Computed values

Ni(CH3N(CH2)CH2CH2N(CH3)CH3)Cl2 adsorbed on Ni/Si-terminated NiSi(111) by rev-vdW-DF2 (remark: some starts fell apart, so it may be short-lived) -> adsorbate net charge from Bader charge analysis -1.59 e, work function change upon adsorption at one adsorbate per 1.54 nm² -0.80 eV, highest harmonic vibrational frequency of the adsorbate 3073 cm-1
amorphous Si3N4 with 4.3 × 10¹⁴ F/cm² and 4.3 × 10¹⁴ NH/cm², reaction N-H* + MoF6 → N-MoF5* + HF, lateral cell area 1.16 nm², under 10 Pa of gas by transition-state theory on rev-vdW-DF2//r2SCAN+rVV10 (remark: this method missed its lab check on sticking probabilities; its edge-sharing tetrahedra may be unusually reactive; one patch of a glass that a learned potential made; the slab has a lower form; with estimated vibrations) -> kB T² d ln k/dT for the reaction from the adsorbed state at 250 °C 0.82 eV, log k (base 10, k in s⁻¹) for the surface reaction from the adsorbed state at 250 °C 5.6, log10 of the rate constant of the reverse reaction in s⁻¹ at 250 °C 4.2, log10 of the reaction probability per impingement at T = 250 °C -10.1
fluorinated (-111) face of monoclinic-phase HfO2 carrying 18.3 fluorine atoms per square nanometer, Hf atom (bonded to 4 Cl, and to 2 F of the surface) of intact adsorbed HfCl4, adsorbed at an areal density of 0.76/nm² by r2SCAN+rVV10 (remark: the surface is metastable, as it has a lower form; partly dissociated, with a bond stretched by over 18%; a bond of the surface opens) -> shortest Hf–Cl bond 2.30 angstrom, Hf-Cl bond length (max) 2.72 angstrom, shortest adsorbate–surface Hf–F distance 2.11 angstrom, longest Hf–F bond length to the surface 2.34 angstrom, Δz above the uppermost heavy atom of the adsorbate-free surface 1.5 angstrom
interstitial N at the (114)[1-10] symmetric tilt grain boundary in C11b MoSi2, solute coverage of one atom per 0.81 nm² by RPBE (remark: not checked against measurements) -> lowest segregation energy relative to an interstitial site in bulk MoSi2 (negative = favored) -2.27 eV
amorphous SiO2 surface model (OH coverage = 4.1 nm⁻²), band of the bend of SiH bonded to two Cl and O (the lower in wavenumber of 2 such; one mode per cell) at the reacting site after the step O-H* + SiHCl3 → O-SiHCl2* + HCl, 1.5 nm² supercell by PBEsol (remark: not checked against measurements; one small patch, and a learned potential made the glass; the product may have lower forms; rough, from few k-points) -> in-plane infrared intensity Ix + Iy per cell 74 km/mol
reaction SiHBrI(g) + e⁻ → SiHBr⁺(g) + I(g) + 2e⁻ by r2SCAN-D4//ωB97X-D3(BJ) (remark: not checked against measurements) -> 0 K thermochemical threshold energy 10.99 eV
amorphous InGaZnO_x (In/Ga/Zn molar ratio 1/3/6), Ga atom (bonded to 4 O at 1.86 to 1.88 Å), defect-free quenched configuration #4 by LAK on r2SCAN geometries (remark: such values missed their lab check; a learned potential made the glass) -> ⁷¹Ga quadrupole coupling C_Q (eQV_zz/h) -8.4 MHz
gaseous GeH3(OH), name: hydroxygermane by ωB97M-V//ωB97X-D3(BJ) -> O 2p weight in the hole orbital created by vertical ionization 65 %, H 1s weight in the hole orbital created by vertical ionization 28 %, Ge 4p weight in the hole orbital created by vertical ionization 6 %, hole-orbital RMS radius (vertical ionisation) 1.6 angstrom
complex formation equilibrium N2H4 + [Co(H2O)6]²⁺ ⇌ [Co(N2H4)(H2O)5]²⁺ + H2O in aqueous medium, ligand, in any protonation state: hydrazine by ωB97M-V/SMD//B3LYP-D4 with 12 explicit outer waters (remark: this method missed its lab check; the method's mean absolute error on like measurements is 1.8 log units) -> log10 of the stability constant at 25 °C 2.9, standard Gibbs free energy of reaction at 25 °C -16.4 kJ mol⁻¹
a single Mo adatom on Cu(100) with a quarter monolayer of N by RPBE (remark: the same calculation in r2SCAN+rVV10 missed its lab check on metal adatoms; the adatom is metastable, as it's lower once it enters or rearranges the surface; the added element's arrangement is assumed) -> adatom adsorption energy, E_ads = E(slab+atom) − E(slab) − E(atom) -5.009 eV
N segregated at the fcc Ir Σ5 (310)[001] symmetric tilt GB, interstitial, 1.07 solute atoms/nm² by LAK + Landauer transport (remark: the same calculation in r2SCAN missed its lab check on pure metals' clean boundaries; may not be converged) -> additional specific resistance due to the solute 0.006 fΩ m², RA product 0.826 fΩ m², ⟨R⟩, average electron reflection probability 62.4 %, Landauer conductance per unit area 0.7561 ×10¹⁵ S/m²
low-density a-InGaZnO4 model with ρ = 5.53 g·cm⁻³, O atom (bonded to 1 In and 2 Ga at 1.81 to 2.14 Å), defect-free quenched configuration #1 by r2SCAN with semicore states (remark: such values missed their lab check; a learned potential made the glass) -> ¹⁷O quadrupolar coupling constant C_Q 4.51 MHz
cubic GaAs, vacancy–C defect pair (V_As–C_As), most stable configuration of each charge state by DD-r2SCAN -> lowest principal value of the defect elastic dipole, q = +2, Fermi energy at the valence-band maximum (expansion positive) -4.3 eV, elastic dipole tensor, middle principal component, q = +2, EF at VBM, positive if the defect expands the lattice -3.7 eV, highest elastic dipole principal value for the defect with charge +2, Fermi level at the top of the valence band (expansion positive) 0.3 eV
t-phase ZrO2 (P42/nmc) with 12.5% Yb (cation-site basis) and 3.12% compensating O vacancies (O-site basis), zero stress, one Zr28Yb4O62 special quasirandom structure (SQS) by r2SCAN (remark: not checked against measurements) -> ⟨ε∞⟩ 4.93
gas-phase reaction HfI4 + HOSiH2OSiH2OH → Hf(OSiH2OSiH2OH)I3 + HI, path: proton relay through the neighboring OH; second reactant: a molecular model of a pair of neighbouring silanols; surface modeled: silica by ωB97M-V//ωB97X-D3(BJ) (remark: not checked against measurements; the direct proton transfer may be lower) -> TS enthalpy at 298 K relative to separated reactants (singlet pathway, step 1 of 2) -30.7 kJ mol⁻¹
aqueous speciation reaction [WO2(OH)2(H2O)2] + H4SiO4 = [WO2(H3SiO4)(OH)(H2O)2] + H2O, ligand, in any protonation state: silicate by LC-ωPBE-D3(BJ)/SMD//B3LYP-D4 with no outer waters (remark: not checked against measurements, and ωB97M-V/SMD's mean absolute error on binding constants is 8.1 log units) -> decimal logarithm of the equilibrium constant K at 25 °C 2.2
otherwise clean Si(001)-(2×1) with one Ge substituent in the nearest equivalent top site unbonded to the site, reaction SiH3* → SiH2* + H* (decomposition of an adsorbed fragment; the group's H moves to a surface Si atom that is three or more bonds from its site, and its Si atom bonds to a surface Ge atom that is two bonds from its site) at the two atoms of one dimer (Si-SiH3 and Si-H), surface cell area 2.36 nm² by r2SCAN+rVV10 -> ZPE correction to the reaction energy 0.01 eV
breakdown of Ti(HBr)NBr2 already adsorbed on N/Ti-terminated TiN(100) into TiNBr2* and HBr* by harmonic transition-state theory on RPBE//rev-vdW-DF2 (remark: a bond is so stretched that an adsorbate may be little more than its pieces; freeing the products takes more than this barrier; a reactant or product has no intact minimum) -> lg(k_fwd/s⁻¹) at 200 °C 12.8, lg(k_fwd/s⁻¹) at 300 °C 12.8, lg(k_fwd/s⁻¹) at 400 °C 12.7
gaseous MoMeF2⁺, triplet, cation of: difluoro(methyl)molybdenum by PBE0-D3(BJ)//ωB97X-D3(BJ) (remark: the singlet is spin-contaminated, so the true gap is probably about twice this) -> ΔE(triplet → singlet) excluding zero-point energy 0.35 eV
gaseous MoOI2, name: diiodooxomolybdenum by B2GP-PLYP-D3(BJ)//ωB97X-D3(BJ) (remark: not checked against measurements) -> adiabatic ionization potential 8.28 eV, electron affinity (adiabatic) 2.25 eV
near-interfacial V_O in model 2 of an amorphous SiO2/InGaZnO4 bilayer, both layers amorphous, distance to interface 1 = 4.4 Å, in a-SiO2, Si coordination number 2 by HSE06 (remark: one site in one model) -> total spin magnetization in charge state +1 1 μ_B, shortest Si–Si internuclear distance across the vacancy with defect charge q = +1 3.19 angstrom, largest Hirshfeld atomic magnetic moment, on Si, in charge state +1 0.67 μ_B
perovskite-phase SrTiO3 with 2 lanthanum substituted for strontium and 1 strontium vacancy for every 8 formula units, most stable configuration found, fully relaxed, P-4m2 symmetry, pseudocubic a ≤ b ≤ c by PBEsol on r2SCAN+rVV10 geometries (remark: not checked against measurements) -> average Born effective charge of Ti along the a axis 7.14 e, mean Ti BEC along b 7.14 e, mean cc component of the Born effective charge tensor of Ti 7.10 e, average Born effective charge of O along the a axis -3.25 e, mean O BEC along b -3.25 e, mean cc component of the Born effective charge tensor of O -3.27 e
gas-phase dissociative ionization e⁻ + Nb(O)Me2 → Nb(O)Me⁺ + CH3 + 2 e⁻ by CCSD(T)//ωB97X-D3(BJ) (remark: not checked against measurements; some of this molecule's thresholds have a large triples correction) -> 0 K thermochemical threshold energy 10.31 eV
5-layer stack of MoS2 in AbA BaB AcA CaC AcA stacking, site letters run upward through the stack, cations lowercase and anions uppercase by r2SCAN+rVV10 (remark: not checked against measurements) -> valence-band maximum (VBM) at Γ vs. vacuum above the slab -5.541 eV, projected weight of the highest-energy valence band state on layer 1 from the bottom 3 %, projected weight of the highest-energy valence band state on layer 2 from the bottom 20 %, projected weight of the highest-energy valence band state on layer 3 from the bottom 40 %, projected weight of the highest-energy valence band state on layer 4 from the bottom 30 %, projected weight of the highest-energy valence band state on layer 5 from the bottom 7 %
rupture of the Si–O bond of Si(NH2)3-OSiH3 (a model cluster for silicon oxynitride) by a water molecule with the aid of H3PO4 in aqueous solution, explicit solvation by 3 further H2O, 1 mol dm⁻³ etchant, by an associative mechanism by PBE0-D3(BJ)/SMD//B3LYP-D4 (remark: this method missed its lab check) -> ΔG(INT4) vs. separated reactants (adduct, 25 °C) -50.8 kJ mol⁻¹, Gibbs energy of the fifth transition state relative to the separated reactants (Si-O forms and H transfer, 25 °C) -23.3 kJ/mol, Gibbs free energy of the fifth intermediate (adduct) relative to the separated reactants at 25 °C -86.0 kJ mol⁻¹, Gibbs energy of the sixth transition state relative to the separated reactants (Si-O breaks and H transfer, 25 °C) -15.2 kJ/mol, G(product complex) − G(separated reactants) at 25 °C -54.4 kJ mol⁻¹
the gas-phase dissociative ionization e⁻ + HfCp2H2 → HfCpH2⁺ + Cp + 2 e⁻ by PBE0-D3(BJ)//ωB97X-D3(BJ) (remark: not checked against measurements) -> 0 K thermochemical threshold energy 11.11 eV
am-Al2O3 with a surface OH concentration of 7.2 per nm², F atom (bonded to Al of the surface; accepting an H bond from O; one of 2 alike) of reacted ClF3 (split into ClFO (with O from the slab, with no bond to the surface) and 2 × F (on Al)), adsorbed at an areal density of 0.90/nm² by HSE06 ΔSCF on r2SCAN+rVV10 geometries (remark: its lab check passed, but had no case like this; one small patch, and a learned potential made the glass; the surface is metastable, as it has a lower form; other products may be lower) -> EB(F 1s) (adsorbate-free surface E_vac = 0, calibrated to one experimental line) 688.84 eV
the gas-phase dissociative electron attachment e⁻ + ZrCl3(OtBu) → ZrCl3⁻ + OtBu by r2SCAN-D4//ωB97X-D3(BJ) (remark: not checked against measurements; a ground state's spin is unsure) -> 0 K thermochemical threshold energy 3.73 eV
gaseous RuF3(OH)⁻, quartet, anion of: trifluoro(hydroxo)ruthenium by ωB97X-D3(BJ) -> ZPVE 0.527 eV, smallest harmonic wavenumber 116 cm-1, highest harmonic vibrational frequency 3864 cm-1
gas-phase dissociative ionization e⁻ + IrCp(C2Me2)(CO) → Ir(C2Me2)(CO) + Cp⁺ + 2 e⁻, C2Me2: 2-butyne by B2GP-PLYP-D3(BJ)//ωB97X-D3(BJ) (remark: not checked against measurements) -> 0 K thermochemical threshold energy 12.24 eV
gaseous PClBr2⁺, doublet, cation of: dibromochlorophosphine by ωB97X-D3(BJ) -> harmonic frequency 1 of 6 (lowest to highest) 128 cm-1, harmonic frequency 2 of 6 (lowest to highest) 158 cm-1, harmonic frequency 3 of 6 (lowest to highest) 218 cm-1, harmonic frequency 4 of 6 (lowest to highest) 397 cm-1, harmonic frequency 5 of 6 (lowest to highest) 548 cm-1, harmonic frequency 6 of 6 (lowest to highest) 646 cm-1
Al3Sc in Pm-3m, P migration by the interstitial mechanism, at the highest saddle for diffusion in three dimensions, P next to 3 Al and 2 Sc by r2SCAN -> nearest P–Al separation 2.16 angstrom, nearest P–Sc separation 2.41 angstrom, distance between the P atom and the closest Al site of the perfect lattice 1.50 angstrom, jump length of P 2.24 angstrom